{"compound": "Ga2Al3O8 (110) surface", "space_group": "C2/m", "system": "14.5 Å film", "method": "r2SCAN", "surface energy per unit area [J/m2]": 1.90}